uncharged aqueous species [Sb(OH)5(H2O)], octahedral structure, 2S + 1 = 1 | ωB97M-V/SMD//B3LYP-D4 with no outer waters | Sb IAO atomic charge: 2.41 e | net charge of the inner-sphere water molecule in the intrinsic atomic orbital basis: 0.19 e | average IAO charge per hydroxide ligand: -0.52 e | q_IAO(most positive H): 0.445 e
[Sb(C2O4)(OH)2]⁻ dissolved in water, seesaw, singlet, ligand bound by 2 carboxyl O; ligand, in any protonation state: oxalate | ωB97M-V/SMD//B3LYP-D4 with no outer waters | Sb IAO atomic charge: 1.63 e | intrinsic atomic orbital charge on the oxalate ligand: -1.51 e | average IAO charge per hydroxide ligand: -0.56 e | q_IAO(most positive H): 0.393 e